clean monoclinic HfO2(-111) surface, O atom (in C11H10Co2O5; bonded to C; one of 3 alike) of the adsorbed product of the step CCTBA → CO* + C11H10Co2O5* (CCTBA dissociates at its Co-C bond), adsorbed at a surface density of 0.76 × 10¹⁴ per cm² / PBEsol ΔSCF on r²SCAN+rVV10 geometries (remark: not checked against measurements; the product may have lower forms; less sure, as electrons probably drifted into a level that the hole pulls down) / core-level O 1s binding-energy shift (relative to O bonded to C in gaseous CCTBA): -0.62 eV
the reaction Ir(MeCp)(cod)* + O* → Ir(cyclo[CCH2CH2CHCHCH2CH2CH])(MeCp)* + OH* on Ir(211) precovered with 7.7 O per nm², 1.82 nm² cell, cod: 1,5-cyclooctadiene / RPBE//rev-vdW-DF2 (remark: it binds differently on the clean surface; the clean surface's cell may differ in width) / energy of the transition state less that on the clean surface, both relative to the gas: 1.42 eV
the gas-phase dissociative electron attachment e⁻ + Mo(NMe2)2 → Mo(NMe2)⁻ + NMe2 / CCSD(T)//ωB97X-D3(BJ) (remark: not checked against measurements) / thermochemical threshold energy at 0 K: 2.66 eV
hydroxylated α-Al2O3(0001) slab carrying 15.3 bridging OH groups per square nanometer of surface, C atom (in C2H6Ga; bonded to 3 H and Ga; one of 2 alike) of the adsorbed product of the step O-H* + GaMe3 → O-GaMe2* + CH4, adsorbed at a surface density of 0.73 × 10¹⁴ per cm² / r²SCAN on r²SCAN+rVV10 geometries (remark: the product may have lower forms) / range of the initial-state C 1s shifts over the like atoms (highest less lowest): 0.25 eV
intermediate of the gas-phase ligand exchange Cu(acac)2 + Al(C2H5)3 → Cu(C2H5)(acac) + Al(C2H5)2(acac), doublet, with both the old and the new bonds; acac: acetylacetonate / ωB97X-D3(BJ) / Al-O distance (bond that the reaction forms): 1.84 Å / Al-O Mayer bond order (bond that the reaction forms): 0.59
MoSi2 (molybdenum disilicide) (space group I4/mmm), V_Si–H complex, 1 Mo and 4 Si around the H atom, energy to form the vacancy counted, H2 gas as the H source, removed Si placed in a pure Si reservoir / r2SCAN (remark: not checked against measurements; vacancy energies converge slowly with the cell's size in this crystal) / solution energy (without zero-point energy): 1.97 eV / solution energy (with zero-point energy): 1.98 eV
homogeneous gas-phase protolytic reaction between Nb(CH3O)Cl4 and CH3OH producing Nb(CH3O)2Cl3 and HCl / PW6B95-D3(BJ)//ωB97X-D3(BJ) (remark: the same calculation in ωB97M-V missed its lab check on transition metals' reaction enthalpies) / reaction enthalpy at 298 K: -26.1 kJ/mol
amorphous indium-zinc oxide (5:1 In:Zn), In atom (bonded to 5 O; 3.07 Å from the defect) at interstitial H (charge -1; as a hydroxyl; nearest metals Zn at 2.5 Å, Zn at 2.7 Å, In at 2.8 Å, In at 2.8 Å and In at 2.9 Å) / r2SCAN (remark: not checked against measurements; a learned potential made the glass; it may ionize in a larger cell; metals trap two of the electrons, and in HSE06 such forms are almost never as stable as charge +1; without the cell's charged background, about 0.2 eV higher per unit of positive charge; with the core hole its sign may differ) / initial-state In 1s binding-energy shift (relative to its element's mean in the defect-free film): 0.12 eV / initial-state In 1s binding-energy shift (relative to the same atom without the defect): 0.12 eV
bare InAs(110), etch step *In + *AsH2 + HBr(g) → *In-Br + AsH3(g) (HBr turning AsH2 into AsH3; once the site has reacted with 2 HBr), 1.57 nm² cell / rev-vdW-DF2//r²SCAN+rVV10 (remark: not checked against measurements; a higher saddle may lie on the way; a lower path may exist; includes a rearrangement after desorption; the saddle covers only a later part of the step) / overall barrier (largest rise from any state to a later one, desorption included): 0.49 eV
zinc-blende ZnTe, H interstitial, q = -1, defect density 1×10²⁰ cm⁻³, without phonon-carrier scattering / HSE06 (partly with r²SCAN force constants) + T-matrix and Boltzmann transport (remark: the same calculation in r2SCAN missed its lab check on dopants that give free carriers; the defect's scattering is probably a little low; rough, as an atom is too loosely held to be harmonic) / mean phonon-defect scattering rate (0.5 THz): 1.7 ns⁻¹ / mean phonon-defect scattering rate (1 THz): 18 ns⁻¹ / mean phonon-defect scattering rate (1.5 THz): 51 ns⁻¹ / mean phonon-defect scattering rate (2 THz): 59 ns⁻¹
Si2H6 adsorbed on the CO-precovered (3.4 nm⁻²), Co/Si-terminated CoSi(100) surface, surface cell area 1.17 nm² / rev-vdW-DF2 (remark: it may split as it lands) / net Bader charge on the adsorbate: 0.02 e / work function change on adsorption: 0.04 eV / highest harmonic wavenumber of the adsorbate: 2111 cm-1
(2×2) adatom and rest-atom reconstruction of bare Si(111), surface Si atom (bonded to 3 Si, and to Zr of the adsorbate; 1.1 Å below the adsorbate-free surface's top heavy atom) beside reacted ZrCl4 (split into Cl3Zr (on Si) and Cl (on Si)), adsorbed at a surface density of 0.65 × 10¹⁴ per cm² / r²SCAN on r²SCAN+rVV10 geometries (remark: the real surface's full reconstruction is left out; other products may be lower) / Bader charge of Si (ground state): -0.20 e / Bader charge of Si (with the core hole, counting its charge): -1.25 e
amorphous InGaZnO4 with a low mass density of 5.24 g cm⁻³, O atom (bonded to 3 In and 1 Zn; 3.43 Å from the defect) at an O vacancy holding two H (charge 0; as two H on metals; the missing O was bonded to 1 In, 1 Ga and 1 Zn; nearest metals Ga at 1.7 Å, Zn at 2.0 Å, In at 2.6 Å, Zn at 3.0 Å and In at 3.6 Å) / LAK on r²SCAN geometries (remark: such values missed their lab check; a learned potential made the glass; includes a lasting rearrangement of the glass) / quadrupole coupling C_Q of ¹⁷O: 3.06 MHz
amorphous indium gallium zinc oxide with an atomic ratio of In:Ga:Zn = 3:2:1, O atom (bonded to 1 In and 2 Ga; 2.65 Å from the defect) at an O vacancy holding one H (charge -1; as H on metal; the missing O was bonded to 2 In and 2 Ga; nearest metals Ga at 1.6 Å, Ga at 1.7 Å, In at 2.5 Å, In at 2.9 Å and In at 3.5 Å) / LAK on r²SCAN geometries (remark: such values missed their lab check; a learned potential made the glass; metals trap two of the electrons, and in HSE06 such forms are almost never as stable as charge +1; includes a lasting rearrangement of the glass) / quadrupole coupling C_Q of ¹⁷O: 5.20 MHz
wurtzite AlN (space group P63mc), Zn on Al's site next to a vacancy of N, charge -1, spin 1/2, about Cs symmetry, nucleus: Al with 4 N at 1.87 to 1.89 Å, 3.05 Å from the atom with the most spin / PBEsol on HSE06 geometries (remark: the isotropic part lacks core polarization) / isotropic ²⁷Al hyperfine coupling a: 17.7 MHz / axial ²⁷Al hyperfine coupling b (A∥ = a + 2b): 1.29 MHz
CuAu-I ordered InGaAs2 (space group P-4m2), Be on Ga's site next to Si on In's site, In and Ga in alternate (001) planes (the real alloy is mostly random), charge 0, atom: As with 1 Si at 2.40 Å, 1 Be at 2.41 Å, 1 Ga at 2.53 Å and 1 In at 2.65 Å, 2.4 Å from the defect / r²SCAN ΔSCF (remark: such values missed their lab check; one k-point can split like atoms by about 0.3 eV) / core-level As 3d binding-energy shift (relative to the perfect crystal): 0.23 eV / initial-state part of the As 3d shift (relative to the perfect crystal): 0.18 eV / final-state (screening) part of the As 3d shift (relative to the perfect crystal): 0.05 eV
Si diffusion along the Σ7 (321)[-111] symmetric tilt grain boundary in bcc Mo / PBEsol (remark: the same calculation in r2SCAN missed its lab check) / activation energy including any defect formation (along [-111]): 1.21 eV / activation energy including any defect formation (along [1-45]): 3.88 eV / activation energy in the easiest direction minus the bulk's: -2.86 eV / activation energy in the easiest direction minus the bulk's, plus the segregation energy: -3.79 eV
a-Y2Si2O7, one Ne atom, most favorable site in one cell, center to nearest glass atom 2.56 Å before insertion, shortest contact after insertion 2.64 Å for Ne–O / r²SCAN on r²SCAN+rVV10 geometries (remark: not checked against measurements; a learned potential made the glass) / solution energy (from the free gas, negative if bound): 0.10 eV
ferroelectric t-PbZr0.5Ti0.5O3(001) (P4mm) between (001)-oriented silver plates with no voltage across them, 16 cation planes thick, ending in (Zr,Ti)O2 below and PbO above, ordered alloy, fcc Ag strained to fit the film, single domain, polarized toward the top interface / PBEsol on r²SCAN+rVV10 geometries (remark: the same calculation in HSE06 missed its lab check; sensitive to the k-mesh) / electron barrier (interface that the polarization points away from): 1.75 eV / electron barrier (interface that the polarization points toward): 1.07 eV / hole barrier (interface that the polarization points away from): 0.65 eV / hole barrier (interface that the polarization points toward): 1.33 eV
amorphous indium-gallium oxide (2:1 In:Ga), O atom (bonded to 2 In and 1 Ga; 3.99 Å from the defect) (the lower in coupling of 2 such) at an O vacancy holding one H (charge -1; as H on metal; the missing O was bonded to 4 In; nearest metals In at 2.0 Å, In at 2.2 Å, In at 2.4 Å, In at 2.6 Å and Ga at 3.4 Å) / HSE06 on r²SCAN geometries (remark: such values missed their lab check; a learned potential made the glass; it may ionize in a larger cell; metals trap two of the electrons, and in HSE06 such forms are almost never as stable as charge +1; includes a lasting rearrangement of the glass) / quadrupole coupling C_Q of ¹⁷O: 5.56 MHz
near-interface V_C for SiO2 on polar-face 4H-SiC (model 3), 4H-SiC(000-1) C face against SiO2, interface 2, 3.2 Å into the 4H-SiC, 4 Si nearest neighbours / HSE06 (remark: one site in one model; a metastable level; includes a wider rearrangement of the stack; the carrier is trapped on other atoms nearby; involves a charge that breaks a bond of the interface's own; this method missed its lab check; includes rebonding) / vertical level above valence band of 4H-SiC (charge 0 to -1): 3.58 eV / relaxation energy after the vertical transition (charge 0 to -1): 0.62 eV / vertical level above valence band of 4H-SiC (charge -1 to 0): 1.12 eV / relaxation energy after the vertical transition (charge -1 to 0): 1.84 eV / mass-weighted displacement ΔQ between the charge states (0/-1): 9.2 amu^½ Å
polar orthorhombic (Pca21) Hf0.5Zr0.5O2 with Sc on 12.5% of the cation sites and Mo on 6.25% of the cation sites, stress-free, one quasi-random Hf13Zr13Sc4Mo2O64 cell, single domain, axis 1 the long one and 3 along the polarization as counted from fluorite / r²SCAN+rVV10 (remark: not checked against measurements) / elastic constant C11: 323 GPa / elastic constant C22: 366 GPa / elastic constant C33: 368 GPa / elastic constant C23: 115 GPa / elastic constant C13: 88 GPa / elastic constant C12: 118 GPa
HfN (space group Fm-3m), added In atom, having taken the site of one N, which it pushed off / r2SCAN / Bader charge of In: -0.82 e / magnetic moment of In: 0 μB / relaxation volume: 31.5 Å³ / shortest In-N distance: 2.02 Å / shortest In-Hf distance: 2.48 Å
monoclinic zirconium dioxide (space group P21/c), O–Nb defect pair (O_i–Nb_Zr), charge 0, spin 1/2, about C1 symmetry, nucleus: O with 1 O at 2.03 Å and 3 Zr at 2.10 to 2.21 Å, 2.03 Å from the atom with the most spin / r²SCAN on HSE06 geometries (remark: this charge is never the stable one) / quadrupole coupling eQVzz/h of ¹⁷O: -4.23 MHz / net spin on the atom (in its Voronoi cell): 0.397 electrons